Computed values

tetragonal RbLiGaSbTeO8 (space group #81) by PBEsol -> crystal density 5.60 g cm⁻³, ΔE vs. competing phases 56 meV/atom
tetragonal SrScSb (space group #139) by r2SCAN -> crystal density 4.63 g cm⁻³, ΔE vs. competing phases 24 meV/atom, energy of cohesion 3.77 eV per atom, total DOS at the Fermi energy 0.66 per eV per atom
monoclinic Cu17Te3S10 (space group #5) by r2SCAN -> crystal density 5.65 g cm⁻³, ΔE vs. competing phases 27 meV/atom, energy of cohesion 3.63 eV per atom, total DOS at the Fermi energy 0.64 per eV per atom
orthorhombic Nb3B4 (space group #71) by r2SCAN -> crystal density 7.30 g cm⁻³, ΔE vs. competing phases -6 meV/atom, energy of cohesion 7.11 eV per atom, total DOS at the Fermi energy 0.28 per eV per atom; vs experimental value: density = 7.3 g/cm³